DFT results

| compound | symmetry | system | theory | remark | result |
|---|---|---|---|---|---|
| AgInGeSe4 | I-4 | holes | r²SCAN + SOC | - | 300 K Seebeck coefficient when doped to 1e+18 carriers per cubic centimeter 499 μV K⁻¹; 300 K Seebeck coefficient when doped to 1e+19 carriers per cubic centimeter 319 μV K⁻¹; 300 K Seebeck coefficient when doped to 1e+20 carriers per cubic centimeter 214 μV K⁻¹; 300 K Seebeck coefficient when doped to 1e+21 carriers per cubic centimeter 135 μV K⁻¹ |
| C6H6CdINO3 | P-1, No. 2 | free carriers (electrons) | r²SCAN + SOC | The electrons are so heavy that they may hop rather than move in bands, which the calculation assumes | 600 K Seebeck coefficient when doped to 1e+18 carriers per cubic centimeter -730 μV K⁻¹; 600 K Seebeck coefficient when doped to 1e+19 carriers per cubic centimeter -531 μV K⁻¹; 600 K Seebeck coefficient when doped to 1e+20 carriers per cubic centimeter -332 μV K⁻¹; 600 K Seebeck coefficient when doped to 1e+21 carriers per cubic centimeter -127 μV K⁻¹ |
| CsNa3P4O12·4H2O | Imm2, No. 44 | - | DFT (r2SCAN) | - | ε_inf 2.20; ionic dielectric constant 3.14; refractive index (RI) 1.48; birefringence Δn 0.017; sub-bandgap reflectance 0.038; high-frequency polarizability α∞ 26.5 Å³ per formula unit |
| wurtzite-derived zinc silicon nitride | - | - | DFT (r2SCAN) | - | mean static relative permittivity εs 9.3; average polar optical phonon energy ħω_po 94 meV; mean phonon energy 62 meV |